First-principles data

Q: What does PBEsol on HSE06 geometries give for the carbon–carbon complex (C_N–C_N) in AlN (charge +3, spin 1/2, about Cs symmetry, nucleus: Al with 3 N at 1.85 to 1.86 Å and 2 C at 2.05 to 2.30 Å, 2.05 Å from the atom with the most spin) (remark: the isotropic part lacks core polarization)?
A: The isotropic component of the aluminum-27 hyperfine interaction is 99.2 MHz and the ²⁷Al anisotropic hyperfine constant b (A∥ = a + 2b) is 8.61 MHz.